Calculated properties

Crystal  Symmetry  System  Functional  Volume [Å³/atom]
NbMo4Si  Amm2  +2% uniaxial strain along [001]  BEEF-vdW  16
Mo₂MnVPt₄  Cmmm  -  SevenNet-l3i5 (machine-learned potential)  15
B3N2P  C222  at 3 GPa  GFN1-xTB (tight binding)  8
SnPbS₄  P3m1  superlattice period 1 + 1  r²SCAN+rVV10  24